Computed values

NbTa2W8 (space group C2/m) by r2SCAN => mean bond length between the Nb site and its 8 nearest neighbours 2.779 Å